Within r²SCAN+U+rVV10 shifted to the HSE06 gap, monoclinic RbKCoCl₄ (space group P2₁/m, monoclinic) is found to have a RI (long-wavelength limit) of 1.63, a high-frequency dielectric constant of 2.65, a n(589 nm) of 1.65, a zero-frequency electronic birefringence Δn(0) of 0.012, an optical anisotropy Δn (589 nm) of 0.012 and an Abbe's number of 42.
Within r²SCAN shifted to the HSE06 gap, tetragonal FrAgF₃ (space group I4/mcm, tetragonal) is found to have a RI (long-wavelength limit) of 2.16, a high-frequency dielectric constant of 4.65, a n(589 nm) of 2.68, a zero-frequency electronic birefringence Δn(0) of 0.661, an optical anisotropy Δn (589 nm) of 1.380 and a threshold energy for direct absorption of 1 per micrometer of 2.25 eV.